First-principles data

Crystal & Space group & Case & Functional & V/N [Å³/atom] \\
\hline
Ba$_{2}$ZrTiSe$_{6}$ & No. 164 & under 4.5 GPa pressure & DFT-PBEsol & 24.0 \\